Computed values

Within TASK, Nb substituting for Ca in CaAl2O4 [P21/m] (1 in 4) is found to have a total spin magnetic moment of the cell of 1 Bohr magnetons and a largest single-site spin moment (m_max) of 0.752 Bohr magnetons.
Within DFT (PBEsol), a neutral Li antisite on the Os site (Li_Os) in double perovskite Ba2LiOsO6 (relative to the pure elements, supercell of 40 atoms) (remark: doubtful: two programs disagree under PBEsol) is found to have an E_f of 7.44 eV.